First-principles data

Formula & Case & Functional & Remark & log10 of the per-collision reaction probability at 100 °C in the high-pressure limit & log10 of the per-collision reaction probability at 200 °C in the high-pressure limit & log10 of the per-collision reaction probability at 300 °C in the high-pressure limit & log10 of the per-collision reaction probability at 400 °C in the high-pressure limit \\
\hline
the gas-phase reaction HfCpCl3 + Si(NH2)(OSiH3)3 → Hf(NH2)Cl3 + Si(OSiH3)3(cyclo[CHCHCHCHCH]) & second reactant: a molecular model of an amino group on oxide; surface modeled: silicon oxynitride & transition-state theory with Eckart tunneling on ωB97M-V//ωB97X-D3(BJ) & not checked against measurements; another of the model's groups binds in the highest saddle, which may lie too low & -23.9 & -20.8 & -18.8 & -17.3 \\